Q: What does HISS give for N on O's site in amorphous InGaZnO4 of low density (5.53 g/cm³) (at an O site originally bonded to Ga at 1.90 Å, Zn at 2.02 Å, In at 2.11 Å, Zn at 2.12 Å) (remark: a learned potential made the glass; not checked against measurements, and a related check on crystals missed; a single hole may be bound too weakly; one site in one model)?
A: The donor ionization energy (+/0) is 1.01 eV, the (0/−) defect level below the bottom of the conduction band is 1.52 eV, the (+/0) defect level above the top of the valence band is 2.56 eV and the acceptor ionization energy (0/−) is 2.05 eV.

Task: estimate the r²SCAN+rVV10 result for a Cl atom (in Cl2Si; bonded to Si; one of 2 alike) of the adsorbed product of the step O-H* + O-SiCl3* → (O)2SiCl2* + HCl (earlier: SiCl4 binds at O-H and loses Cl as HCl) on OH-terminated amorphous SiO2 (4.1 OH nm⁻²) (surface concentration Γ = 0.69 nm⁻²) (remark: one small patch, and a learned potential made the glass; the surface is metastable, as it has a lower form; the product may have lower forms).
Answer: Cl-Si bond distance 2.02 angstrom and height relative to the topmost heavy atom of the surface before adsorption 2.1 angstrom